compound; symmetry; system; functional; remark; result
InBN2; I-42d; N-site Si, 1 in 16; DFT-HSE06; doubtful; calculated maximum gap around the Fermi energy 0.585 eV
Ca2RuH6; Fm-3m; Ca-site Li, 1 in 8; DFT-HSE06; -; "total spin moment ms of the cell 1 Bohr magnetons; largest atomic spin magnetic moment 0.235 Bohr magnetons"